First-principles data

formula  symmetry  method  theoretical band gap [eV]
ZrBa₄N₄  No. 2  DFT-HSE06  1.8